DFT results

Task: estimate the PBEsol result for Mo3FeN4 in P2/m (remark: doubtful: it includes the strain energy of another functional's geometry).
Answer: energy of formation -0.42 eV/atom